First-principles data

With DFT (PBEsol), we obtain for Pb2TiZr3O4 in Amm2 (remark: doubtful) an enthalpy of formation of -2.07 eV atom⁻¹. Calculations on Pb3S2Se in C2/c with HSE06 hybrid DFT yield an enthalpy of formation of -0.58 eV atom⁻¹. With r2SCAN meta-GGA, we obtain for PbSi3CGe3 in Pmm2 an enthalpy of formation of 0.27 eV atom⁻¹. With r2SCAN meta-GGA, we obtain for ZnAu2SiS2Te2 in C2 an enthalpy of formation of -0.28 eV atom⁻¹. Calculations on LaIn2HgSi in I4mm with BLYP (remark: doubtful: it relaxed to a cell whose proportions differ from the given one's by over 8%) yield an enthalpy of formation of -0.30 eV atom⁻¹. With DFT (PBEsol), we obtain for Ga4InSb3Te3 in Pmm2 an enthalpy of formation of -0.16 eV atom⁻¹. Calculations on Ga4NAs2Sb in I-42m with rev-vdW-DF2 (remark: doubtful: it includes the strain energy of another functional's geometry) yield an enthalpy of formation of -0.21 eV atom⁻¹. Calculations on BiCd2SbO6 in R-3 with r2SCAN meta-GGA yield an enthalpy of formation of -1.38 eV atom⁻¹. Calculations on TaGeSi in C2/c with HSE06 hybrid DFT (remark: doubtful: it includes the strain energy of another functional's geometry) yield an enthalpy of formation of -0.35 eV atom⁻¹. With r2SCAN+SOC, we obtain for Al4YSr in I-4m2 an enthalpy of formation of -0.32 eV atom⁻¹. Calculations on Ca2Rh3Zn in R-3m with HSE06 hybrid DFT yield an enthalpy of formation of -0.53 eV atom⁻¹. With r2SCAN+SOC, we obtain for NbZrSi2As2 in P4mm an enthalpy of formation of -0.74 eV atom⁻¹. With MS-B86bl, we obtain for Pd2B in I4/mcm an enthalpy of formation of -0.14 eV atom⁻¹. Calculations on Mg3CdHgSeTe4 in Cm with HSE06 hybrid DFT yield an enthalpy of formation of -0.83 eV atom⁻¹. Calculations on Sn3TeSe5 in P3m1 with HSE06+D3(BJ) yield an enthalpy of formation of -0.38 eV atom⁻¹. Calculations on BaLaAg2Sb2 in P-3m1 with vdW-DF3-opt2 (remark: doubtful: it includes the strain energy of another functional's geometry) yield an enthalpy of formation of -0.78 eV atom⁻¹. Calculations on BaZnAl3 in I4mm with r2SCAN+SOC yield an enthalpy of formation of -0.29 eV atom⁻¹. Calculations on AgSrAsO4 in Cmcm with MACE-MPA-0+D3(BJ) (machine-learned potential) yield an enthalpy of formation of -1.82 eV atom⁻¹. With r2SCAN meta-GGA, we obtain for HgZn3SSe2Te in Pmm2 an enthalpy of formation of -0.63 eV atom⁻¹. With optB88-vdW, we obtain for TlCdInI3Br3 in P1 an enthalpy of formation of -0.98 eV atom⁻¹. With DFT-LDA, we obtain for SnZnSbP in Cc an enthalpy of formation of -0.09 eV atom⁻¹. With HSE06 hybrid DFT, we obtain for Hg2KBSe2S2 in Pmn21 an enthalpy of formation of -0.47 eV atom⁻¹. Calculations on Cu4SO3 in I-42m with r2SCAN+D4 yield an enthalpy of formation of -0.53 eV atom⁻¹. With r2SCAN meta-GGA, we obtain for ZnSn3Se4 in Amm2 an enthalpy of formation of -0.42 eV atom⁻¹. With optB88-vdW, we obtain for Bi3ScSe2Te4 in Pm (remark: doubtful: it includes the strain energy of another functional's geometry) an enthalpy of formation of -0.57 eV atom⁻¹. With SevenNet-0 (machine-learned potential), we obtain for Zr2Hf in P6/mmm an enthalpy of formation of 0.04 eV atom⁻¹. Calculations on H5NBr2 in Imm2 with PET-MAD-S 1.6+D3(BJ) (machine-learned potential) yield an enthalpy of formation of -0.55 eV atom⁻¹. With MACE-MPA-0 (machine-learned potential), we obtain for Mo2CSi in Pmn21 an enthalpy of formation of -0.09 eV atom⁻¹. Calculations on TaVP2 in P-3m1 with PET-OMat-S (machine-learned potential) yield an enthalpy of formation of -0.81 eV atom⁻¹. Calculations on GaInCu2Se3S in Cm with HSE06 hybrid DFT yield an enthalpy of formation of -0.63 eV atom⁻¹. With r2SCAN-L, we obtain for Ni2AuSi in I4/mcm (remark: doubtful: it includes the strain energy of another functional's geometry) an enthalpy of formation of -0.12 eV atom⁻¹. With r2SCAN meta-GGA, we obtain for Pt3Zr2Ca in P4/mmm an enthalpy of formation of -1.05 eV atom⁻¹.